DFT results

We ran r2SCAN with spin–orbit coupling on valence-band holes in ZnPd$_5$Se (space group P4/mmm) (remark: The undoped crystal's own electrons and holes change the coefficient by 10 μV/K or more up to 10²¹ per cm³ at 300 K, up to 10²¹ at 600 K and up to 10²¹ at 900 K, and the second set's often at heavier doping and lower temperature too. Those values hang on the overlap, and on giving electrons and holes the same relaxation time. r2SCAN can close a real gap. HSE06 gives these bands no gap) and found that its highest power factor over relaxation time (300 K) is 3.5 ×10¹⁰ W/(m K² s), its highest power factor over relaxation time (600 K) is 13 ×10¹⁰ W/(m K² s) and its highest power factor over relaxation time (900 K) is 24 ×10¹⁰ W/(m K² s). When holes in FeZrTe (space group F-43m) is calculated with HSE06 with spin–orbit coupling, the highest power factor over relaxation time (300 K) is 31 ×10¹⁰ W/(m K² s), the highest power factor over relaxation time (600 K) is 81 ×10¹⁰ W/(m K² s) and the highest power factor over relaxation time (900 K) is 120 ×10¹⁰ W/(m K² s). We ran HSE06 with spin–orbit coupling on holes in Bi4GeS7 (space group Cm) and found that its highest power factor over relaxation time (300 K) is 13 ×10¹⁰ W/(m K² s), its highest power factor over relaxation time (600 K) is 24 ×10¹⁰ W/(m K² s) and its highest power factor over relaxation time (900 K) is 27 ×10¹⁰ W/(m K² s). We ran r2SCAN with spin–orbit coupling on valence-band holes in BaAsS$_3$ (space group P2$_1$/c) and found that its highest power factor over relaxation time (300 K) is 15 ×10¹⁰ W/(m K² s), its highest power factor over relaxation time (600 K) is 18 ×10¹⁰ W/(m K² s) and its highest power factor over relaxation time (900 K) is 18 ×10¹⁰ W/(m K² s). When valence-band holes in wurtz-stannite CdAg$_2$SiS$_4$ is calculated with r2SCAN with spin–orbit coupling, the highest power factor over relaxation time (300 K) is 6.2 ×10¹⁰ W/(m K² s), the highest power factor over relaxation time (600 K) is 18 ×10¹⁰ W/(m K² s) and the highest power factor over relaxation time (900 K) is 26 ×10¹⁰ W/(m K² s). We ran r2SCAN with spin–orbit coupling on electron carriers in NbLaBa$_2$O$_6$ (space group C2/m) and found that its highest power factor over relaxation time (with a coefficient of at least 100 microvolt per K, 300 K) is 18 ×10¹⁰ W/(m K² s). We ran r2SCAN with spin–orbit coupling on valence-band holes in MgCu$_2$SiSe$_4$ (space group I$\bar{4}$2m) and found that its highest power factor over relaxation time (300 K) is 15 ×10¹⁰ W/(m K² s), its highest power factor over relaxation time (600 K) is 48 ×10¹⁰ W/(m K² s) and its highest power factor over relaxation time (900 K) is 72 ×10¹⁰ W/(m K² s). When electron carriers in TaCu$_2$TlS$_4$ (space group Ama2) is calculated with HSE06 with spin–orbit coupling, the highest power factor over relaxation time (300 K) is 6.7 ×10¹⁰ W/(m K² s), the highest power factor over relaxation time (600 K) is 17 ×10¹⁰ W/(m K² s) and the highest power factor over relaxation time (900 K) is 22 ×10¹⁰ W/(m K² s).